1. MgAlB4 in P6/mmm, Tl substituting for Al, 1 in 4: r²SCAN length of lattice vector a 3.078 Å, c 6.890 Å, average distance from the impurity site to the 12 nearest atoms 2.488 Å, relative variation of the volume per atom 6.166 %